DFT results

Q: What does HSE06 give for ZnIr2Sn2 (P-3m1)?
A: The elastic tensor component C33 is 300.7 GPa, the elastic tensor component C44 is 67.85 GPa, the Poisson's ratio (Hill) is 0.332, the polycrystalline longitudinal elastic wave velocity vl is 4.401 km/s, the transverse acoustic velocity vT in polycrystalline form is 2.209 km/s and the Debye temperature derived from elastic moduli is 281.4 K.

Q: What does PBEsol give for CdLiRbF6 (P312, #149)?
A: The elastic tensor component C33 is 33.74 GPa, the elastic tensor component C44 is 11.80 GPa, the Poisson's ratio (Hill) is 0.350, the polycrystalline longitudinal elastic wave velocity vl is 3.200 km/s, the transverse acoustic velocity vT in polycrystalline form is 1.535 km/s and the Debye temperature derived from elastic moduli is 200.3 K.

Q: What does PBEsol give for InHfSc2C (P4/mmm, #123)?
A: The elastic tensor component C33 is 307.5 GPa, the elastic tensor component C44 is 87.17 GPa, the orientationally averaged unscreened plasma frequency is 3.100 eV, the basal-plane Drude plasma energy ħω_p is 2.935 eV, the Drude ħω_p (c-axis component) is 3.407 eV and the (ρλ)_avg over directions is 20.87 10⁻¹⁶ Ω m².

Task: estimate the PBEsol result for Hf2GaAl3 (R-3m).
Answer: elastic tensor component C33 251.5 GPa, elastic tensor component C44 97.77 GPa, Poisson's ratio (Hill) 0.196, polycrystalline longitudinal elastic wave velocity vl 5.484 km/s, transverse acoustic velocity vT in polycrystalline form 3.372 km/s and Debye temperature derived from elastic moduli 433.4 K

Task: estimate the PBEsol result for GaPd2Sc (P63/mmc, #194).
Answer: elastic tensor component C33 194.7 GPa, elastic tensor component C44 30.45 GPa, Poisson's ratio (Hill) 0.375, polycrystalline longitudinal elastic wave velocity vl 4.784 km/s, transverse acoustic velocity vT in polycrystalline form 2.140 km/s and Debye temperature derived from elastic moduli 281.6 K

Q: What does HSE06 give for Ga5FeLa (P4/mmm, #123) (remark: not the ground state; doubtful)?
A: The elastic tensor component C33 is 158.0 GPa, the elastic tensor component C44 is 58.50 GPa, the Poisson's ratio (Hill) is 0.230, the polycrystalline longitudinal elastic wave velocity vl is 4.848 km/s, the transverse acoustic velocity vT in polycrystalline form is 2.871 km/s and the Debye temperature derived from elastic moduli is 357.6 K.

Q: What does PBEsol give for SnPb3STe3 (R3m, #160)?
A: The elastic tensor component C33 is 68.85 GPa, the elastic tensor component C44 is 47.41 GPa, the Poisson's ratio (Hill) is 0.252, the polycrystalline longitudinal elastic wave velocity vl is 3.338 km/s, the transverse acoustic velocity vT in polycrystalline form is 1.921 km/s and the Debye temperature derived from elastic moduli is 202.8 K.

Q: What does HSE06 give for Au3PdTi2 (P4mm, #99)?
A: The elastic tensor component C33 is 308.9 GPa, the elastic tensor component C44 is 78.20 GPa and the Poisson's ratio (Hill) is 0.330.

Task: estimate the HSE06 result for Al3AgY4 (I4/mmm, #139).
Answer: elastic tensor component C33 81.78 GPa, elastic tensor component C44 63.03 GPa, Poisson's ratio (Hill) 0.279, polycrystalline longitudinal elastic wave velocity vl 4.884 km/s, transverse acoustic velocity vT in polycrystalline form 2.702 km/s and Debye temperature derived from elastic moduli 311.8 K

Q: What does HSE06 give for Ba2Zn2SiSn (P-6m2)?
A: The elastic tensor component C33 is 58.05 GPa, the elastic tensor component C44 is 28.76 GPa, the Poisson's ratio (Hill) is 0.219, the polycrystalline longitudinal elastic wave velocity vl is 3.933 km/s, the transverse acoustic velocity vT in polycrystalline form is 2.359 km/s and the Debye temperature derived from elastic moduli is 251.1 K.

Q: What does HSE06 give for Nb4B2SnS (P-6m2, #187)?
A: The elastic tensor component C33 is 303.7 GPa, the elastic tensor component C44 is 145.0 GPa, the Poisson's ratio (Hill) is 0.247, the polycrystalline longitudinal elastic wave velocity vl is 6.607 km/s, the transverse acoustic velocity vT in polycrystalline form is 3.831 km/s and the Debye temperature derived from elastic moduli is 512.5 K.

Task: estimate the PBEsol result for MoZrHfN2 (R3m, #160).
Answer: elastic tensor component C33 409.1 GPa, elastic tensor component C44 87.51 GPa, orientationally averaged unscreened plasma frequency 4.635 eV, basal-plane Drude plasma energy ħω_p 4.362 eV, Drude ħω_p (c-axis component) 5.137 eV and (ρλ)_avg over directions 11.65 10⁻¹⁶ Ω m²